DFT results

triclinic C₁₅H₁₅N₃O₂S (space group P1̄, triclinic) / r2SCAN+rVV10 / average QTAIM atomic volume of C: 10.1 Å3 / average QTAIM atomic volume of H: 5.9 Å3 / average QTAIM atomic volume of O: 15.5 Å3 / average QTAIM atomic volume of N: 12.8 Å3 / average QTAIM atomic volume of S: 29.8 Å3